Calculated properties

Task: estimate the r2SCAN+rVV10 result for Sn(100)/rock salt-type HfC(001).
Answer: work of separation 1.34 J/m2, W<sub>adh</sub> (upper limit 2 × metal surface energy) 1.19 J/m2, angle of contact 0 ° and interfacial distance 2.52 Å

Q: What does r2SCAN+rVV10 give for a film of rhombohedral CaPdF<sub>6</sub>(01-12) on tetragonal AlInP<sub>2</sub>(100) [zincblende (110)]?
A: The work of separation is 3.44 J/m2, the minimum atom–atom distance between film and substrate is 1.63 Å and the interface dipole barrier is 0.612 eV.

Q: What does r2SCAN+rVV10 give for a film of hexagonal La<sub>10</sub>Si<sub>8</sub>O<sub>3</sub>(10-10) on bcc W(110)?
A: The work of separation is 3.17 J/m2, the minimum atom–atom distance between film and substrate is 2.47 Å and the ΔΦ (La<sub>10</sub>Si<sub>8</sub>O<sub>3</sub> relative to W) is -2.00 eV.

Q: What does r2SCAN+rVV10 give for a film of trigonal Sc<sub>2</sub>C(0001) on tetragonal Nb<sub>5</sub>Te<sub>4</sub>(110)?
A: The work of separation is 1.97 J/m2, the minimum atom–atom distance between film and substrate is 2.77 Å and the ΔΦ (Sc<sub>2</sub>C relative to Nb<sub>5</sub>Te<sub>4</sub>) is 0.280 eV.

Task: estimate the r2SCAN+rVV10 result for K(110) on MoC(10−10) (tungsten carbide structure).
Answer: work of separation 1.40 J/m2, W<sub>adh</sub> (upper limit 2 × metal surface energy) 0.265 J/m2, angle of contact 0 ° and interfacial distance 2.48 Å

Q: What does r2SCAN+rVV10 give for bilayer ZrTeSe4 (remark: this method failed a lab check: work of separation)?
A: The work of separation is 0.276 J/m2.

Task: estimate the r2SCAN+rVV10 result for a film of hexagonal TiSe(10-10) on tetragonal TiAl(101), lattice match 2.
Answer: work of separation 1.87 J/m2, minimum atom–atom distance between film and substrate 2.46 Å and ΔΦ (TiSe relative to TiAl) -0.461 eV

Q: What does r2SCAN+rVV10 give for a film of pyrochlore Bi<sub>2</sub>Ru<sub>2</sub>O<sub>7</sub>(100) on tetragonal CaHCl(001) (remark: this method failed a lab check: work of separation)?
A: The work of separation is 0.245 J/m2.

Q: What does r2SCAN+rVV10 give for a film of orthorhombic CaTiO<sub>3</sub>(010) on cubic CaO(100)?
A: The work of separation is 1.02 J/m2, the minimum atom–atom distance between film and substrate is 1.97 Å and the interface dipole barrier is 2.30 eV.

Q: What does r2SCAN+rVV10 give for a film of hexagonal Ta<sub>4</sub>AlC<sub>3</sub>(0001) on cubic TaN(100)?
A: The work of separation is 3.36 J/m2, the minimum atom–atom distance between film and substrate is 2.20 Å and the ΔΦ (Ta<sub>4</sub>AlC<sub>3</sub> relative to TaN) is 1.80 eV.

Task: estimate the r2SCAN+rVV10 result for Fm-3m RbI(100) on P-4m2 Ga2AsP(100) [zincblende (110)].
Answer: work of separation 0.231 J/m2, minimum atom–atom distance between film and substrate 2.76 Å and interface dipole barrier -0.792 eV

Task: estimate the r2SCAN+rVV10 result for a film of tetragonal Sn(110) on hexagonal HfB<sub>2</sub>(0001), lattice match 3.
Answer: work of separation 3.11 J/m2, minimum atom–atom distance between film and substrate 2.90 Å and ΔΦ (Sn relative to HfB<sub>2</sub>) -0.329 eV

Q: What does r2SCAN+rVV10 give for a film of orthorhombic LaYO<sub>3</sub>(001) on zinc-blende ZnTe(110)?
A: The work of separation is 1.22 J/m2, the minimum atom–atom distance between film and substrate is 1.94 Å and the interface dipole barrier is -1.61 eV.

Q: What does r2SCAN+rVV10 give for Fm-3m NbN(100) on Fm-3m TaN(100), fit 2?
A: The work of separation is 1.79 J/m2, the minimum atom–atom distance between film and substrate is 2.09 Å and the ΔΦ (NbN relative to TaN) is -0.233 eV.

Task: estimate the r2SCAN+rVV10 result for Fm-3m Pd(111) on Fm-3m Rb2Se(111) (remark: this method failed a lab check: work of separation).
Answer: work of separation 0.950 J/m2

Q: What does r2SCAN+rVV10 give for a film of tetragonal LaOF(101) on tetragonal Li<sub>2</sub>CN<sub>2</sub>(101)?
A: The work of separation is 0.719 J/m2, the minimum atom–atom distance between film and substrate is 1.85 Å and the interface dipole barrier is 0.147 eV.